Computed values

[DFT-PBEsol] In6AlP6As (R3m), neutral P vacancy (site 2 of 6), 42-atom cell (remark: doubtful: it relaxed to a cell whose proportions differ from the given one's by over 8%): net spin moment of the cell = 0.315 μB, largest spin moment on one atom = 0.027 μB
[DFT (r2SCAN)] tetragonal TiCoNi2Al4 (P4/mmm, tetragonal): lattice constant a = 3.952 Å, lattice constant c = 6.521 Å